Simulation summary

| Compound | Symmetry | Functional | Remark | Formation energy [eV/atom] |
|---|---|---|---|---|
| Ti3VAl2N2 | P3m1 | WC | doubtful: it includes the strain energy of another functional's geometry | -1.29 |
| ordered AlP0.25Sb0.75 | R3m | optB86b-vdW | doubtful: it includes the strain energy of another functional's geometry | -0.22 |
| ScHf2Rh3 | P4/mmm | DFT (PBEsol) | - | -0.89 |
| ScAlGe | I4/mmm | PET-OMat-S (machine-learned potential) | - | -0.58 |
| Ag2SbGaO4 | P-3m1 | MACE-MPA-0 (machine-learned potential) | - | -1.01 |
| Cd2Zn3S3Se2 | R3m | DFT (PBEsol) | - | -0.65 |
| Hf2ZrMoSi2 | Fmm2 | r2SCAN+SOC | - | -0.65 |
| TiNbW2N4 | Pmm2 | DFT (PBEsol) | - | -0.98 |
| Ta2NbC2N | Cm | HSE06 hybrid DFT | - | -0.61 |
| Ga2AlN2Sb | P3m1 | WC | doubtful: it includes the strain energy of another functional's geometry | -0.45 |
| NaLiCdSnTe4 | I-4 | HSE06 hybrid DFT | - | -0.66 |
| K2ThPbSeS3 | Pm | r2SCAN meta-GGA | - | -1.64 |